First-principles data

B2NP (space group R3m, no. 160), neutral V_P, 52 atoms/cell
functional: r2SCAN
remark: doubtful
total spin moment ms of the cell: 0.999 Bohr magnetons
largest atomic spin magnetic moment: 0.396 Bohr magnetons

ordered Ga1.5Al0.5O3 (space group R3, no. 146), Pb_Al, sublattice concentration 1/4
functional: PW91
remark: doubtful
total spin moment ms of the cell: 0.926 Bohr magnetons

ordered Hf0.75Zr0.25Se2 (space group P-3m1, no. 164), I_Se (site 3 of 4), sublattice concentration 1/24
functional: LDA
remark: doubtful
total spin moment ms of the cell: 0.007 Bohr magnetons
largest atomic spin magnetic moment: 0.001 Bohr magnetons

TiSnS4 (space group P3m1, no. 156), Ga_Sn, sublattice concentration 1/4
functional: LDA
remark: doubtful
total spin moment ms of the cell: 0.226 Bohr magnetons
largest atomic spin magnetic moment: 0.034 Bohr magnetons